Calculated properties

Q: What does DFT-LDA give for V substituting for Zn in ZnTe (F-43m) (6.25% V)?
A: The net μ_spin per cell is 3 μB and the largest on-site spin moment is 2.354 μB.

Task: estimate the r2SCAN meta-GGA result for a neutral Si-on-Ge antisite (6-fold site) in ZrNi3Ge2Si2 (Pm) (32-atom cell, from the pure elements).
Answer: E_form -0.66 eV

Q: What does r2SCAN+rVV10 give for In_Cd (next to 3 S and 1 Te) in Cd2Zn4S3Te3 (P3m1, no. 156) (1 out of 8) (remark: doubtful: the moment doesn't fit the electron count, so bands are partly filled on this k-mesh)?
A: The calculated occupied-unoccupied gap is 0.000 eV.

Q: What does PBEsol+DMFT give for Fe2CoAl (110) (F-43m, no. 216) (film thickness 8.0 Å)?
A: The long-time d-shell moment in the paramagnet (maximum over sites) is 2.354 μB and the maximum short-time (τ = 0) d-shell moment is 2.641 μB.

Q: What does HISS give for NaBiHf2O6 (R3)?
A: The calculated widest band gap in the vicinity of the Fermi level is 5.113 eV and the calculated occupied-unoccupied gap is 5.113 eV.

Task: estimate the HSE06 hybrid DFT result for In6GaSn2 (C2/m, no. 12) (remark: doubtful: it includes the strain energy of another functional's geometry).
Answer: heat of formation 0.05 eV/atom

Task: estimate the HSE06 hybrid DFT result for V_In^0 in YInAl2N4 (I-4, no. 82) (calculated in a cell of 40 atoms).
Answer: calculated widest band gap in the vicinity of the Fermi level 0.964 eV, calculated occupied-unoccupied gap 0.539 eV, net μ_spin per cell 3 μB and largest on-site spin moment 0.445 μB

Q: What does DFT (PBEsol) give for Hg3SSe2 (Cc, no. 9)?
A: The atomic volume is 27.6 Å3/atom.

Q: What does r2SCAN meta-GGA give for the (11-20) surface of Mn2AuC (R-3m) (5.8 Å film) (remark: doubtful)?
A: The surface energy γ is 1.83 J/m2.

Q: What does HSE06 hybrid DFT give for the (110) surface of La2O (P4/mmm) (10.2 Å film)?
A: The electron work function is 2.42 eV.

Task: estimate the DFT (PBEsol) result for Hf2MoZn2 (100) (Cmmm, no. 65) (film thickness 3.6 Å).
Answer: density of states within about 0.2 eV of the Fermi energy 1.219 states/eV per atom

Task: estimate the DFT (PBEsol) result for FrRb4H5 (100) (Immm, no. 71) (film thickness 4.2 Å).
Answer: electron affinity χ 0.93 eV

Task: estimate the PET-MAD-S 1.6 (machine-learned potential) result for CsKZn2As2 (P-3m1, no. 164).
Answer: polycrystalline shear modulus in the Voigt-Reuss-Hill approximation 24.83 GPa, aggregate Young's modulus Y (VRH) 60.27 GPa, stiffness matrix element C11 96.50 GPa, stiffness matrix element C12 25.86 GPa, stiffness matrix element C13 10.51 GPa and stiffness matrix element C33 50.25 GPa

Task: estimate the rev-vdW-DF2 result for Ta_Mo in ZrMo2B4 (C2/m, no. 12) (1 out of 10) (remark: doubtful: it includes the strain energy of another functional's geometry).
Answer: ΔE_sub -0.89 eV

Task: estimate the r2SCAN+D3(BJ) result for a two-dimensional crystal of SiSe2 (P-4m2, no. 115) (1 layer thick).
Answer: electron affinity χ 3.60 eV

Q: What does r2SCAN meta-GGA give for V_Pd^0 (next to 3 Cu, 1 Ni and 8 Pd) in Pd6NiCu (C2/m, no. 12) (calculated in a cell of 32 atoms) (remark: doubtful)?
A: The net μ_spin per cell is 10.02 μB.

Q: What does r2SCAN meta-GGA give for Au_Sn in Sr2SnO4 (P42/ncm, no. 138) (1 out of 4)?
A: The ΔE_sub is 6.32 eV.

Task: estimate the HSE06 hybrid DFT result for Mg2Cd3S5 (Imm2, no. 44).
Answer: lattice constant a 4.101 Å, b-axis lattice constant 20.48 Å, unit-cell parameter c 5.791 Å, ρ 3.729 g/cm³, avg. NN distance r_NN 2.488 Å and smallest interatomic separation 2.450 Å

Task: estimate the r2SCAN meta-GGA result for Fe_Si (site 1 of 2) in keatite (SiO2) (P43212, no. 96) (1 out of 12).
Answer: average nearest-neighbor distance at the 4-coordinate dopant site 1.760 Å

Task: estimate the PET-MAD-S 1.6 (machine-learned potential) result for Ba5As2P (Ama2, no. 40).
Answer: atomic volume 37.1 Å3/atom

Q: What does r2SCAN meta-GGA give for La2Pt3InGa4 (C222, no. 21)?
A: The lattice constant a is 6.143 Å, the b-axis lattice constant is 6.174 Å and the unit-cell parameter c is 10.71 Å.

Task: estimate the r2SCAN+SOC result for YPt2Si (100) (Pnma, no. 62) (film thickness 3.6 Å).
Answer: calculated VBM–CBM gap 0.00 eV

Task: estimate the DFT (PBEsol) result for Co_Ga in cubic spinel ZnGa2O4 (1 out of 8).
Answer: ΔE_sub 2.21 eV

Task: estimate the WC result for Ag substituting for Au in Pd2NiAu (P4/mmm) (12.5% Ag).
Answer: density of states within about 0.4 eV of the Fermi energy 1.107 states/eV per atom, spin polarization around the Fermi energy -54.99 %, net μ_spin per cell 10.51 μB and largest on-site spin moment 0.882 μB